Computed values

Q: What does r2SCAN give for KAsF6 (R-3)?
A: The energy above the convex hull is 0.0 meV/atom, the E_coh is 3.77 eV/atom and the density is 3.43 g/cm3.

Task: estimate the r²SCAN+U result for CrMg₁₄O₁₆V (P4/mmm).
Answer: energy above the convex hull 45 meV/atom and density 3.84 g/cm3